Rh3Ga5 [P-1] was studied in r2SCAN, where its near-Fermi-level density of states (DOS, window half-width ≈ 0.4 eV) equals 0.265 states/eV per atom.
A neutral V$_{Si}$ center (8-fold site) in C49-TiSi$_{2}$ (30-atom host supercell) was studied in HSE06, where its near-Fermi-level density of states (DOS, window half-width ≈ 0.4 eV) equals 0.251 states/eV per atom.
A Zn$_{In}$ center in monoclinic Mg$_{7}$In [C2/m] (substitution level 1/4) was studied in MS-B86bl, where its near-Fermi-level density of states (DOS, window half-width ≈ 0.4 eV) equals 0.410 states/eV per atom.
Within PBEsol, a Zn$_{Mn}$ center (next to 4 Co and 4 Mn) in inverse Heusler Mn$_{2}$CoGa [F$\bar{4}$3m] (substitution level 1/16) (remark: doubtful) is found to have a near-Fermi-level density of states (DOS, window half-width ≈ 0.4 eV) of 0.609 states/eV per atom, a spin polarization near E$_{F}$ of 47.98 %, a net μ$_{spin}$ per cell of 11.15 Bohr magnetons and a max. atomic spin moment m$_{s}$ of 2.627 Bohr magnetons.
A neutral O interstitial in Zr3ZnIn2 [P4/mmm] (24-atom cell) was studied in LDA, where its near-Fermi-level density of states (DOS, window half-width ≈ 0.4 eV) equals 0.680 states/eV per atom.
Within r2SCAN, Ba2CaMgN8 [C2] is found to have a near-Fermi-level density of states (DOS, window half-width ≈ 0.4 eV) of 0.500 states/eV per atom.
A Li$_{Si}$ center (site 2 of 3) in cubic Fe$_{11}$Si$_{5}$ [Pm$\bar{3}$m] (substitution level 1/10) was studied in HSE12, where its near-Fermi-level density of states (DOS, window half-width ≈ 0.4 eV) equals 0.262 states/eV per atom, its spin polarization near E$_{F}$ equals -18.32 %, its net μ$_{spin}$ per cell equals 58.25 Bohr magnetons and its max. atomic spin moment m$_{s}$ equals 3.140 Bohr magnetons.
A Mg$_{Si}$ center in tetragonal Ta$_{2}$Si [I4/mcm] (doped with 12.5% magnesium) was studied in r2SCAN+SOC, where its near-Fermi-level density of states (DOS, window half-width ≈ 0.4 eV) equals 0.525 states/eV per atom.
A neutral Se vacancy (next to 3 W) in TaW3S4Se4 [Pmm2] (24-atom cell) was studied in LDA, where its near-Fermi-level density of states (DOS, window half-width ≈ 0.4 eV) equals 0.360 states/eV per atom.
A Cu$_{Ru}$ center in trigonal Ba$_{3}$CaRu$_{2}$O$_{9}$ [P$\bar{3}$m1] (doped with 25% copper) was studied in HSE06 (remark: doubtful: the cells may be in different spin or electronic states, so their differences needn't come from the stated change), where its near-Fermi-level density of states (DOS, window half-width ≈ 0.4 eV) equals 0.040 states/eV per atom.
Within r2SCAN+rVV10, Sn substituting for Ga in D03 Fe3Ga [Fm-3m] (12.5% Sn) is found to have a near-Fermi-level density of states (DOS, window half-width ≈ 0.4 eV) of 0.749 states/eV per atom, a spin polarization near E$_{F}$ of -55.25 %, a net μ$_{spin}$ per cell of 60.71 Bohr magnetons and a max. atomic spin moment m$_{s}$ of 2.725 Bohr magnetons.
Within PBEsol, orthorhombic Nb$_{3}$MoN$_{4}$ [Amm2] is found to have a near-Fermi-level density of states (DOS, window half-width ≈ 0.4 eV) of 0.292 states/eV per atom.